DFT results

Formula & Space group & Theory & Real part of the dielectric constant at a wavelength of 633 nm & Dielectric loss factor ε″ at 633 nm wavelength \\
\hline
Mg$_5$Zn & P4/mmm & DFT-r2SCAN & -33 & 9.2 \\
AgAu$_3$Sb$_4$Sr$_2$ & P$\bar{4}$m2 & r2SCAN+rVV10 & 8.5 & 16 \\
Ag$_3$BaSn$_2$ & C2/m & DFT-r2SCAN & 0.41 & 16 \\
CSi$_2$V$_4$ & Pbam & DFT-r2SCAN & 6.5 & 26 \\
NiRu$_2$Sc$_4$ & R$\bar{3}$m & DFT-r2SCAN & -1.8 & 15 \\
Ga$_4$LaNi$_3$ & P4/mmm & DFT-r2SCAN & -7.1 & 15 \\
Co$_2$MgSn$_4$ & R$\bar{3}$m & DFT-r2SCAN & 2.3 & 14 \\
Al$_2$NiRh & P4/mmm & DFT-r2SCAN & -2.8 & 8.5 \\
Ca$_2$OSb$_2$SrYb & I4mm & r2SCAN+rVV10 & 9.7 & 2.5 \\
AlMg$_3$Pd$_2$ & Fd$\bar{3}$m & DFT-r2SCAN & -12 & 23 \\
In$_3$Pt$_2$Sr$_2$ & C2/m & DFT-r2SCAN & -4.7 & 17 \\
TiCu8Zn2 & C2/m & DFT-r2SCAN & -9.2 & 33 \\
Ga$_3$LaSr & Cmcm & DFT-r2SCAN & 3.9 & 19 \\
CuInMg$_6$ & I4/mmm & DFT-r2SCAN & -32 & 14 \\
AsBaIn$_2$ & P4mm & r2SCAN+rVV10 & 9.8 & 15 \\
CsCl-type BeCu & - & DFT-r2SCAN & -19 & 1.5 \\
BaGeInMg$_2$ & I4mm & DFT-r2SCAN & -0.22 & 20 \\
Ca3AgZn3 & C2/m & DFT-r2SCAN & -12 & 9.3 \\
BaCu$_6$Sn$_2$ & P4/mmm & DFT-r2SCAN & -10 & 17 \\
LaPtAu & Imm2 & DFT-r2SCAN & 4.3 & 12 \\
FeMgRh$_2$ & P4/mmm & DFT-r2SCAN & 5.2 & 25 \\
As$_4$Te$_3$ & R$\bar{3}$m & r2SCAN+rVV10 & -7.5 & 56 \\
Al$_8$Cu$_6$Mg & R$\bar{3}$ & DFT-r2SCAN & 8.7 & 27 \\
HfZrPt & Pnma & DFT-r2SCAN & 4.7 & 20 \\
Ir$_3$La$_2$P$_4$Ru & P$\bar{4}$m2 & DFT-r2SCAN & 7.0 & 14 \\
AgNi$_2$Zn$_3$ & P4/mmm & DFT-r2SCAN & -9.2 & 11 \\
Bi$_2$CaPd$_6$ & P$\bar{3}$m1 & DFT-r2SCAN & -6.6 & 16 \\
CuInSc$_2$ & Fm$\bar{3}$m & DFT-r2SCAN & 1.6 & 16 \\
Fe$_2$Rh & P$\bar{3}$m1 & DFT-r2SCAN & -2.0 & 25 \\
ErGa$_2$Pd & Cmcm & DFT-r2SCAN & -2.2 & 18 \\
AsCoNb$_4$ & P4/mcc & DFT-r2SCAN & 5.5 & 32 \\
Fe3Al13 & R3c & DFT-r2SCAN & 9.2 & 29 \\